First-principles data

1. As2 Ge1 Sr5 [P2₁/c]: r²SCAN volume per atom 33.7 Å^3/atom
2. La2 Pd1 S5 [Pnma]: r²SCAN+rVV10 volume per atom 21.8 Å^3/atom